Computed values

HSE06 hybrid DFT predicts that a manganese dopant on an iron site (site 2 of 2) in triclinic FeLiO3 (P1) (on 1 of 6 sublattice sites) (remark: not the ground state; doubtful: it includes the strain energy of another functional's geometry) has a substitution energy of -0.65 eV.

SevenNet-0 (machine-learned potential) predicts that a strontium dopant on a gadolinium site in cubic Gd4Sb3 (I-43d) (on 1 of 16 sublattice sites) has a substitution energy of 0.20 eV.

mBEEF gives an arsenic dopant on a vanadium site in tetragonal zircon bismuth vanadate (I4_1/amd) (on 1 of 6 sublattice sites) (remark: doubtful: it includes the strain energy of another functional's geometry) a substitution energy of 3.79 eV.

SevenNet-l3i5 (machine-learned potential) predicts that Mn substituting for Rh in FeRhCo2 (I-4m2) (1 in 8) has a substitution energy of -0.72 eV.